We ran r2SCAN + SOC on electrons in triclinic Ag2Te4O11 (#2) and found that its maximum S²σ/τ at 300 K is 8.7 ×10¹⁰ W/(m K² s), its maximum S²σ/τ at 600 K is 15 ×10¹⁰ W/(m K² s) and its maximum S²σ/τ at 900 K is 16 ×10¹⁰ W/(m K² s).
When electrons in monoclinic BiSb3Te3S3 (#8) is calculated with r2SCAN + SOC (remark: The undoped crystal's own electrons and holes change the coefficient by 10 μV/K or more up to 10¹⁹ per cm³ at 600 K and up to 10¹⁹ at 900 K, and the second set's often at heavier doping and lower temperature too. Those values hang on the gap, and on giving electrons and holes the same relaxation time. r2SCAN usually makes a gap too narrow. HSE06 gives these bands a gap of 0.27 eV), the maximum PF/τ at 900 K with a Seebeck coefficient of at least 100 μV/K in magnitude is 30 ×10¹⁰ W/(m K² s).
When holes in SrY2Si2S8 (Cc) is calculated with r2SCAN + SOC (remark: The holes are so heavy that they may hop rather than move in bands, which the calculation assumes), the maximum S²σ/τ at 300 K is 5.5 ×10¹⁰ W/(m K² s), the maximum S²σ/τ at 600 K is 6.0 ×10¹⁰ W/(m K² s) and the maximum S²σ/τ at 900 K is 7.3 ×10¹⁰ W/(m K² s).
We ran HSE06 + SOC on electrons in trigonal Ba3CaTi2O8 (#164) and found that its maximum S²σ/τ at 300 K is 6.6 ×10¹⁰ W/(m K² s), its maximum S²σ/τ at 600 K is 19 ×10¹⁰ W/(m K² s) and its maximum S²σ/τ at 900 K is 32 ×10¹⁰ W/(m K² s).